First-principles data

Calculations on AlHF* → AlF* + H* on Ru(0001) with r²SCAN+rVV10//rev-vdW-DF2 (remark: the same calculation in rev-vdW-DF2 missed its lab check) yield an activation barrier from the adsorbed reactant of 0.05 eV.